First-principles data

[EV93] HfTi4S10 in C2/m, +0.8% biaxial strain in the (001) plane: calculated smallest direct gap = 0.430 eV
[PBEsol] L12 TiAl3 in Pm-3m: density of electronic states g(E) within roughly 0.2 eV on either side of the Fermi level = 0.591 states/eV per atom, avg. Fermi velocity v_F = 5.204 10⁵ m/s